Calculated properties

## (10-10) face of AlN whose topmost Al atoms each carry one OH and whose topmost N atoms each carry one H, band of the antisymmetric Al-N stretch of NH bonded to three Al (one mode per cell) at the reacting site before the step O-H* + HfCl4 → O-HfCl3* + HCl, 0.9 nm² cell
DFT-PBEsol results
average length of the stretching bonds: 1.897 Å

## the aqueous cleavage of the Ge-Ge bond of Ge(GeH3)(OH)2-GeH3 (a cluster model of germanium) by F⁻, no further explicit waters, etchant at 1 mol/L, associative path
ωB97M-V/SMD//B3LYP-D4 results
remark: this method missed its lab check; with so few waters the barrier may be far off; ωB97M-V's barriers for Ge and SiGe are far above those from measured etch rates
gas-phase ΔE_el part of the activation Gibbs energy at 25 °C: 94.5 kJ/mol
solvation part of ΔG_act (continuum model, T = 25 °C): -2.9 kJ/mol
vibrational zero-point term in the activation Gibbs energy at T = 25 °C: -17.8 kJ/mol
thermal enthalpy term ΔH‡_therm of the Gibbs energy of activation at 25 °C: -0.4 kJ/mol
activation entropy term −TΔS‡ at 25 °C: -1.5 kJ/mol

## SiO2 on pseudomorphic Si0.5Ge0.5(001) with the in-plane lattice constant of Si, Si dangling bond (backed by two Si and one Ge, a model of the Pb1 centre) near the interface, 1.0 Å into the Si0.5Ge0.5 from interface 1, total charge 0, reaction: Si• + HCl → Si-Cl + H
DFT-HSE06 results
remark: one path at one site in one model; not checked against measurements
energy of the final state relative to the initial state: 1.29 eV

## first transition state for breaking the Si-N bond of the cluster Si(NHSiH3)F2-NHSiH3 (modelling silicon nitride) with HF2⁻ and NH4⁺ in water, 3 further explicit waters, etchant at 1 mol/L, its parts already together, associative path; at this point: Si-F forms
B3LYP-D4/C-PCM results
silicon–nitrogen separation along the bond to the leaving group: 1.700 Å
magnitude of the imaginary frequency ν‡: 46 cm^-1
length of the partially formed Si-F bond: 2.775 Å
∠(incoming group···central atom–leaving group): 73 deg

## Al(CH3)2 adsorbed on (110)-oriented, Al/Co-terminated CoAl after prior adsorption of 3.3 CH2CHCH2 per nm², 0.91 nm² cell
rev-vdW-DF2 results
remark: this method missed its lab check on clean surfaces; an adsorbed state may be short-lived
change in adsorption energy relative to the clean surface (positive = weaker binding): 0.04 eV

## baddeleyite-type hafnium oxide, defect pair of C incorporated on the O sublattice and La incorporated on the Hf sublattice (C_O–La_Hf), charge 0, spin 1/2, on the O site with 4 Hf at a mean 2.20 Å, about C1 symmetry, nucleus: O with 3 Hf at 2.02 to 2.14 Å, 4.49 Å from the atom with the most spin
r2SCAN on HSE06 geometries results
remark: in a test radical the isotropic part was over 25% off the all-electron value
isotropic part of the ¹⁷O hyperfine tensor: -12.5 MHz
anisotropic part b of the ¹⁷O hyperfine interaction (A∥ = a_iso + 2b): -2.73 MHz

## a free-standing (010) film of 6 cation layers cut from brookite (Pbca) TiO2, indexed on a 9.2 × 5.4 × 5.1 Å cell, with 2 H2O taken up on each face per 47 Å² cell
r2SCAN+rVV10 results
remark: not checked against measurements; sensitive to the arrangement of H
absolute difference in E_vac between the top and bottom surfaces: 0.00 eV
shift in bulk-based ionization potential from the bare-slab value (averaged over both surfaces): -0.33 eV

## polar orthorhombic (Pca21) HfO2 with Sr on 3.12% of the cation sites and compensating vacancies on 1.56% of the O sites, clamped to the polar phase's (001) plane at +2% biaxial strain, in its own lowest orientation, one quasi-random Hf31SrO63 cell
DFT-r2SCAN results
remark: not checked against measurements
total energy relative to the ferroelectric orthorhombic (Pca2_1) film: -15.9 meV per formula unit

## amorphous InZnO_x (In/Zn = 1/2), In atom (neighbours O at 2.13, 2.13, 2.14, 2.28 and 2.31 Å; nearest metal Zn at 2.97 Å; 2.2 Å from the defect) at an O vacancy with one H 2.0 Å away (charge 0; as H on metal; the missing O was bonded to 2 In and 2 Zn; the metals nearest to the vacant site are Zn at 1.9 Å, In at 2.0 Å, In at 2.2 Å, Zn at 3.0 Å and Zn at 3.3 Å)
HSE06 on r2SCAN geometries results
remark: a learned potential made the glass; it may ionize in a larger cell; this form is never the stable one in HSE06
s-projected atomic spin population (PAW sphere): 0.024 electrons
spin-up minus spin-down p occupancy of the atom's PAW sphere: 0.021 electrons
l = 2 spin population in the atom's PAW augmentation sphere: 0.007 electrons

## gas-phase dissociative ionization e⁻ + Cu(acac)(C2Me2) → Cu(C2Me2) + acac⁺ (rearranged) + 2 e⁻, C2Me2: 2-butyne, acac: acetylacetonato
ωB97M-V//ωB97X-D3(BJ) results
remark: not checked against measurements
thermochemical onset at 0 K: 12.82 eV

## low-cristobalite SiO2(101) carrying 4.9 single (Q³) SiOH groups per 100 Å², reaction O-AlH2(NEtMe2)* + NH3 → O-AlH(NH2)(NEtMe2)* + H2 (co-reactant's ligand exchange; following O-H* + AlH3(NEtMe2) → O-AlH2(NEtMe2)* + H2; the grafted Al is bonded to one O of the surface), 1.63 nm² cell
transition-state theory on RPBE//r2SCAN+rVV10 results
remark: r2SCAN+rVV10 missed its lab check on barriers; a lower path may exist
log10 of the pseudo-first-order rate constant (s⁻¹) for reaction of a free site with the gas at 1 Torr and 100 °C: -5.6
log10 of the pseudo-first-order rate constant (s⁻¹) for reaction of a free site with the gas at 1 Torr and 200 °C: -4.0
log10 of the pseudo-first-order rate constant (s⁻¹) for reaction of a free site with the gas at 1 Torr and 300 °C: -3.0
log10 of the pseudo-first-order rate constant (s⁻¹) for reaction of a free site with the gas at 1 Torr and 400 °C: -2.3
lg(k/s⁻¹) for passage over the barrier from the adsorbed state at 100 °C: 2.5
lg(k/s⁻¹) for passage over the barrier from the adsorbed state at 200 °C: 4.5

## ceria (CeO2) (Fm-3m), O monovacancy (V_O), net spin 1 μB at charge +1 and 2 μB at charge 0
HISS results
remark: such values missed their lab check
vertical luminescence energy for conduction-band electron capture, initial defect charge +1: 0.24 eV
E_abs for electron photoemission to the conduction band from q = 0 (vertical): 2.20 eV
vertical optical emission energy, defect to valence band, charge 0 before capture: 2.07 eV
Franck-Condon photoionization energy for hole release from charge +1: 4.03 eV

## hydroxylated α-Al2O3(1-102), with 4.1 terminal OH and 4.1 bridging OH per nm², band of the O-H stretch of hydrogen-bonded OH bonded to three Al (4 modes per cell) at the reacting site before the step O-H* + HfCl4 → O-HfCl3* + HCl, 1.2 nm² cell
r2SCAN+rVV10 results
remark: not checked against measurements
infrared band strength per cell for out-of-plane polarisation: 590 km/mol

## SiC (F-43m), in shear on (001) along [110], other stresses relaxed
DFT-r2SCAN results
true shear stress at a shear strain of 21%: 46.1 GPa
true shear stress at a shear strain of 24.5%: 49.7 GPa
true shear stress at a shear strain of 28%: 50.1 GPa
true shear stress at a shear strain of 28.5%: 50.0 GPa
true shear stress at a shear strain of 28.9%: 49.2 GPa

## SiH2I2(ads) → SiH2I(ads) + I(ads) on CoSi2(111) (Si termination, Cl precoverage 9.0 nm⁻²), 1.12 nm² cell
harmonic transition-state theory on rev-vdW-DF2 results
remark: this method missed its lab check on clean surfaces' barriers; the surface itself rearranges; the layer rearranges into a higher form than its reference, and a lower one may exist; may include a further rebuilding of the surface; only an estimate, as no saddle converged
base-10 logarithm of the per-site reverse rate constant in s⁻¹ at 300 °C and unit coverages: 5.0

## amorphous In-Zn oxide (In:Zn = 5:1), O atom (bonded to 2 In and 2 Zn; 2.90 Å from the defect) at interstitial H (charge -1; as a hydroxyl; nearest metals Zn at 2.2 Å, In at 2.4 Å, In at 2.5 Å, In at 2.7 Å and In at 3.1 Å)
LAK on r2SCAN geometries results
remark: such values missed their lab check; a learned potential made the glass; the structure isn't a minimum in HSE06; it may ionize in a larger cell; metals trap two of the electrons, and in HSE06 such forms are almost never as stable as charge +1; includes a lasting rearrangement of the glass; the sign means little, as η is near 1
¹⁷O NMR quadrupolar coupling parameter C_Q: -3.21 MHz

## hexagonal lanthanum oxide, Cu incorporated on the La sublattice (Cu_La), charge -1, spin 1/2, about Cs symmetry, nucleus: La with 7 O at 2.33 to 2.95 Å, 4.01 Å from the atom with the most spin
DD-PBE0 on HSE06 geometries results
remark: hardly checked against measurements for such a metal; the isotropic part lacks core polarization
¹³⁹La Fermi contact hyperfine coupling: 5.84 MHz
b(¹³⁹La) (A∥ = a_iso + 2b): 1.87 MHz

## amorphous Ga-Zn oxide (Ga:Zn = 1:1), O atom (bonded to 4 Zn; 3.66 Å from the defect) at interstitial H (charge -1; as H on metal; nearest metals Ga at 1.6 Å, Zn at 2.2 Å, Ga at 2.5 Å, Zn at 2.9 Å and Zn at 3.0 Å)
HSE06 on r2SCAN geometries results
remark: such values missed their lab check; a learned potential made the glass; usually not the lowest form at this charge
¹⁷O NMR quadrupolar coupling parameter C_Q: 2.91 MHz

## a-InGaZnO (In:Ga:Zn = 3:1:1), O atom (bonded to 3 In and 1 Ga; 2.94 Å from the defect) at an O vacancy holding one H (charge -1; as H on metal; the missing O was bonded to 2 In and 2 Zn; nearest metals Zn at 1.9 Å, In at 2.2 Å, In at 2.3 Å, Zn at 2.3 Å and Zn at 3.0 Å)
DFT-r2SCAN results
remark: not checked against measurements; a learned potential made the glass; it may ionize in a larger cell; metals trap two of the electrons, and in HSE06 such forms are almost never as stable as charge +1; without the cell's charged background, about 0.2 eV higher per unit of positive charge; with the core hole its sign may differ
O 1s XPS binding energy shift (initial-state approximation) referenced to the mean of all O sites in the defect-free film: -0.08 eV
initial-state O 1s core-level shift (CLS) from the same atom's binding energy in the pristine structure: 0.06 eV

## (C_O + H) near the a-SiO2/a-InGaZnO4 interface (model 2), 1.9 Å into the amorphous InGaZnO4 from interface 1
DFT-r2SCAN results
remark: one site in one model; one charge is only metastable; the glass itself may hold the carrier; includes a wider rearrangement of the stack; its depth differs with its charge; the same calculation in HSE06 missed its lab check
trap energy E_T − E_V for the +3/+2 transition, with respect to the a-InGaZnO4 valence band: 2.07 eV

## uncovered GaAs(110), band of the symmetric C-H stretch of CH3 bonded to N (2 modes per cell) at the reacting site after the step SiMe3(NMe2) → SiMe3* + NMe2*, 1.4 nm² cell
r2SCAN+rVV10 results
remark: not checked against measurements; the product may have lower forms
infrared band strength per cell for out-of-plane polarisation: 26 km/mol

## HZO (Pc), S incorporated on the O sublattice (S_O), on the O site with 2 Hf + 1 Zr neighbours at a mean 2.11 Å, net spin 1 μB at charge +3 and 0 μB at charge +2, in a metastable form at charge +3
DD-r2SCAN results
remark: one charge is never the lowest (negative U); such values missed their lab check
emission linewidth at 0 K for electron capture by the +3 charge state: 0.60 eV

## CH3* → CH2* + H* over Al/Sc-terminated Al3Sc(111) already carrying 8.6 CH3/nm², 1.16 nm² cell
optB88-vdW//rev-vdW-DF2 results
remark: the same calculation in rev-vdW-DF2 missed its lab check on clean surfaces' barriers
energy barrier for the surface reaction from the adsorbed initial state: 1.15 eV
reverse reaction barrier with respect to separately adsorbed products: 1.37 eV
ΔE_a,app (covered − clean), with gas-phase reference states: 0.83 eV

## single Co adatom on Ti-substituted Cu(111) (Ti in 1/4 of the top layer)
transition-state theory on RPBE with r2SCAN+rVV10's prefactor results
remark: not checked against measurements; the search for paths was incomplete; the adatom is metastable, as it's lower once it enters or rearranges the surface; the program warned about an electronic state; functionals disagree on its spin; the added element's arrangement is assumed; the prefactor is assumed, and may be tenfold off
adatom-surface atom exchange rate per path at 25 °C: 10 s⁻¹
adatom-surface atom exchange rate per path at 100 °C: 2000 s⁻¹
adatom-surface atom exchange rate per path at 250 °C: 770000 s⁻¹
adatom-surface atom exchange rate per path at 400 °C: 2.1e+07 s⁻¹

## amorphous In-Ga oxide (In:Ga = 2:1), O atom (bonded to 2 In and 1 Ga at 1.92 to 2.13 Å) (the lower in coupling of 2 such), defect-free, quenched sample 3
HSE06 on r2SCAN geometries results
remark: such values missed their lab check; a learned potential made the glass
¹⁷O NMR quadrupolar coupling parameter C_Q: 4.97 MHz

## ruthenium grain-boundary diffusion along the CSL Σ5 (310)[001] symmetric tilt boundary in face-centred cubic iridium
DFT-PBEsol results
remark: the same calculation in r2SCAN missed its lab check
E_m of the Ru interstitial/interstitialcy along [001]: 0.71 eV
E_m of the Ru interstitial/interstitialcy along [1-30]: 0.70 eV

## a single Pt adatom on monolayer 1T-PtSe2, unreacted with the surface
rev-vdW-DF2 results
remark: the same calculation in r2SCAN+rVV10 missed its lab check; rests on an intact structure that is metastable against reacting with the surface; the program warned about an electronic state
energy released on adsorbing a free atom from vacuum (positive if exothermic): 3.22 eV

## rocksalt-structured GaN with 4.17% of its cation sites taken by Mg and 4.17% by Ge, stress-free, one quasi-random Ga44Mg2Ge2N48 cell
HSE06 on r2SCAN+rVV10 geometries results
remark: the same calculation in r2SCAN+rVV10 missed its lab check
relative energy (wurtzite phase = 0): 898.9 meV per formula unit

## a shorted capacitor of polar (Pca21) ZrO2 (111) between Ru(0001) electrodes, 6 cation planes thick, hcp Ru strained to fit the film, abrupt single-domain model, polarization counted from cubic fluorite, with 1/2 F added for each outermost cation at its top interface, polarized away from the top interface, at the interface that the polarization points away from
r2SCAN+rVV10 results
remark: not checked against measurements
2D density of O(film)···Ru(electrode) close contacts: 13.1 per nm²
shortest contact distance between film O and electrode Ru atoms: 2.04 Å
mean contact distance between the film's oxygen and the electrode's ruthenium atoms: 2.11 Å
2D density of F(film)···Ru(electrode) close contacts: 2.2 per nm²
shortest contact distance between film F and electrode Ru atoms: 2.42 Å
mean contact distance between the film's fluorine and the electrode's ruthenium atoms: 2.42 Å

## ferroelectric Pca2_1 Hf0.5Zr0.5O2(001) film sandwiched between Ti-terminated TiN(111) electrodes under short-circuit conditions, 8 cation planes thick, ordered alloy, rock-salt TiN strained to fit the film, abrupt single-domain model, polarization counted from cubic fluorite, with V in place of all the outermost cations and 1/2 O added for each outermost cation at its top interface, polarized toward the top interface, at the interface that the polarization points toward
r2SCAN+rVV10 results
remark: not checked against measurements; the film reconstructed here
vertical distance between the outermost film cations and the electrode's surface plane: 2.39 Å
intralayer buckling of the electrode's 1st layer: 0.21 Å
area-normalized Bader charge of the adjacent half-electrode: 10.52 e/nm²
Bader atomic charge averaged over the film's outermost O atoms: -1.33 e
max. height of film O above the film's terminating cation layer: 1.31 Å

## gas-phase formation of Hf(OH)2F2 and HF from Hf(OH)F3 and H2O by protonolysis
collision-limit rate theory on CCSD(T)//ωB97X-D3(BJ) results
remark: the same calculation in ωB97M-V missed its lab check on rates; no saddle was found, and the real rate may be far lower
log10 of an upper bound on the high-pressure-limit rate coefficient in cm³ molecule⁻¹ s⁻¹ at 100 °C: -15.0
log10 of an upper bound on the high-pressure-limit rate coefficient in cm³ molecule⁻¹ s⁻¹ at 200 °C: -13.7
log10 of an upper bound on the high-pressure-limit rate coefficient in cm³ molecule⁻¹ s⁻¹ at 300 °C: -12.8
log10 of an upper bound on the high-pressure-limit rate coefficient in cm³ molecule⁻¹ s⁻¹ at 400 °C: -12.1

## a-In2O3, O atom (neighbours In at 2.11 Å (which has 6 O), In at 2.14 Å (5 O), In at 2.15 Å (6 O), In at 2.25 Å (6 O)), defect-free, quenched sample 6, 1 eV broadening, energy scale calibrated to ZnO's measured peak
r2SCAN with half a core hole results
remark: not checked against measurements; a learned potential made the glass
absolute height of the 1st of 2 peaks in the oxygen K-edge absorption spectrum: 1.38 Mb
peak absorption cross section at the oxygen K edge (2nd peak out of 2): 0.85 Mb